Computed values

[r²SCAN] W3Si2Ge4 (C2, #5): mean distance from Si to its 10 nearest neighbours = 2.681 Å, mean distance from Ge to its 10 nearest neighbours = 2.691 Å